Computed values

With r2SCAN, we obtain for Sc6MgRu5 [Immm] a density of 6.49 g/cm³, an energy above competing phases of 11 meV/atom, a cohesive energy of 5.30 eV/atom and a states at Fermi level of 0.57 per eV per atom. With r2SCAN, we obtain for Ta48Ge16N [P1] (spin polarization neglected) a density of 14.74 g/cm³, a cohesive energy of 7.23 eV/atom and a states at Fermi level of 0.565 per eV per atom. When CoP2 (P21/c) is measured, the density is 5.08 g/cm³ (monoclinic, 300 K). Calculations on CoP2 [P2_1/c] with r2SCAN+rVV10 yield a density of 5.21 g/cm³, an energy above competing phases of -15 meV/atom and a cohesive energy of 4.57 eV/atom. With r2SCAN, we obtain for Pd3InC [Pm-3m] a density of 10.19 g/cm³, a cohesive energy of 4.47 eV/atom and a states at Fermi level of 0.379 per eV per atom. With r2SCAN+rVV10, we obtain for Bi2Sb2Te3 [R-3m] a density of 7.37 g/cm³, an energy above competing phases of 14 meV/atom, a cohesive energy of 2.78 eV/atom and a states at Fermi level of 0.02 per eV per atom. With r2SCAN+rVV10, we obtain for LiAg2Al [Fm-3m] a density of 6.77 g/cm³, an energy above competing phases of -30 meV/atom, a cohesive energy of 3.13 eV/atom and a states at Fermi level of 0.26 per eV per atom. Calculations on AgMg2GaTe4 [I-42m] with r2SCAN yield a density of 4.74 g/cm³, an energy above competing phases of 14 meV/atom and a cohesive energy of 2.96 eV/atom. Calculations on InSe2 [C2/m] with r2SCAN+rVV10 yield a density of 5.78 g/cm³, an energy above competing phases of 49 meV/atom and a cohesive energy of 3.20 eV/atom. With r2SCAN, we obtain for BaSr8Ca18O27 [R-3m] a density of 4.08 g/cm³, an energy above competing phases of 35 meV/atom and a cohesive energy of 5.51 eV/atom. Calculations on Co2As2O5 [P-1] with r2SCAN+U yield a density of 4.76 g/cm³. With r2SCAN, we obtain for Ag13Ga2 [P-1] a density of 9.99 g/cm³, an energy above competing phases of 11 meV/atom, a cohesive energy of 2.86 eV/atom and a states at Fermi level of 0.26 per eV per atom. With r2SCAN, we obtain for GdNi7O12 [Im-3] a density of 6.87 g/cm³, a cohesive energy of 4.92 eV/atom and a states at Fermi level of 0.15 per eV per atom.